Simulation summary

| compound | symmetry | system | method | remark | result | lab value |
|---|---|---|---|---|---|---|
| Ga3AlBP5 | R3m | uniaxial strain ∥ [11-20]: -2.25% | r²SCANh | - | calculated direct band gap 1.502 eV; strain energy 4.675 meV/atom; axial stress under uniaxial loading (tensile positive) -3.632 GPa | - |
| SO2 | P212121 | at 8 GPa | r²SCAN+D3(BJ)-ATM | - | calculated band gap 2.25 eV | - |
| Zn4S2SeTe | I-4 | - | Stillinger-Weber (force field) | without LO-TO splitting | highest phonon wavenumber at q = 0 (without LO–TO splitting) 436 cm-1 | - |
| CsCaP | P4/nmm | - | BEEF-vdW | - | C13 12.84 GPa; C33 28.75 GPa; C44 7.11 GPa; Poisson's ratio from the Hill-averaged bulk and shear moduli 0.260; vL (polycrystal) 3.388 km s⁻¹; transverse elastic wave velocity in the polycrystal 1.929 km s⁻¹ | - |
| FeRh2In | R-3m | +2% biaxial strain parallel to (0001) | HSE06 | not the ground state | calculated band gap 0.00 eV | - |
| Ta3Ru | Fm-3m | - | PBEsol | - | electron-phonon resistivity at 300 K 8.5 μΩ cm | - |
| MoAs2 | C2/m | - | vdW-DF3-opt1 | - | N(E) within ~0.2 eV of EF 0.377 states/eV per atom | - |
| MoPtTe4 | P-3m1 | - | r²SCAN+rVV10 | - | crystal density 8.381 g/cc; mean distance to the closest neighbouring atom 2.740 angstrom; cell parameter a 3.998 angstrom; lattice parameter c 11.47 angstrom; average Mo-site bond length (6 nearest neighbors) 2.794 angstrom | - |
| AgPdO2 | Pmmm | - | LDA | - | N(E) within ~0.2 eV of EF 0.436 states/eV per atom; mean Fermi speed 3.311 10⁵ m/s; free-carrier plasma energy averaged over all directions 3.329 eV; direction-averaged resistivity scaling figure of merit (ρ0λ) 17.12 10⁻¹⁶ Ω m² | - |
| CsNaCdSe2 | I-4m2 | - | r²SCAN+D3(BJ) | - | ΔHf -1.17 eV per atom | - |
| In3GaP2As2 | Cm | - | SevenNet-l3i5 (machine-learned potential) | - | average volume per atom 26.5 Å3/atom | - |
| Al4P3As | P3m1 | - | rev-vdW-DF2 | - | lowest zone-center optical phonon frequency (negative if imaginary) 68.68 cm-1 | - |
| WRh2Ni | I4/mmm | - | PBEsol | - | Debye characteristic temperature from elastic data 439.7 K | - |
| Sn2Si2CGe3 | Amm2 | - | mBEEF | doubtful: it includes the strain energy of another functional's geometry | Si4CGe3–Sn4CGe3 mixing energy (Amm2 endmembers as reference) 9.962 meV/atom | - |
| Ti6AuTe2 | P-62m | - | PET-OMAD-S (machine-learned potential) | - | bulk elastic modulus 126 GPa | - |
| SrNiSn2Si | I4mm | - | HSE12s | - | calculated band gap 0.00 eV | - |
| ZrNb3C3 | R3m | at 4.5 GPa | HSE03 | - | average volume per atom 12.6 Å3/atom | - |
| Ga2SbS4 | I4/m | - | PET-OMAD-S (machine-learned potential) | - | ΔHf -0.45 eV per atom | - |
| NaLa2TaSO5 | Pc | - | r2SCAN | - | ΔHf -3.08 eV per atom | - |
| CrB-type ScSi | Cmcm | - | r²SCAN-L | - | average volume per atom 17.9 Å3/atom | - |
| LiAgGa2Se4 | I-4 | - | r2SCAN | - | direction-averaged optical dielectric constant 6.343; long-wavelength refractive index n∞ averaged over polarisation directions 2.519 | - |
| BeCdSnSiP4 | I-4 | - | PBEsol | - | bulk elastic modulus 79 GPa | - |
| SrSn2Ge2 | P-3m1 | - | SG4 | - | ΔHf -0.31 eV per atom | - |
| TiRh | P2/m | - | HSE06 | - | calculated band gap 0.00 eV | TiRh (phase not stated): band gap 0 eV (a metal, no gap) |